First-principles data

Formula  Symmetry  Case  Method  Remark  Result
SrGe2B2O8  Pnma  (001) surface, ending in Ge2O2 over O, from the bulk band edges  HSE06  -  electron affinity 2.79 eV
Cr2As  P-62m, No. 189  dilute Cu solute  r2SCAN  it replaces Cr; with a chemical potential of 0.0 eV for the replaced atom  heat of solution from its element 0.21 eV
3C-silicon carbide  -  Va_Si–Al_Si center  r2SCAN  Al_Si–v_Si(0) can rearrange into a lower defect; Al_Si–v_Si(-1) can rearrange into a lower defect; Al_Si–v_Si can rearrange into a lower defect  transition level above valence band (0/-1) 0.41 eV
LaPtGa(001) surface  Pnma, No. 62  terminated by La over Pt  r2SCAN  -  work function 2.75 eV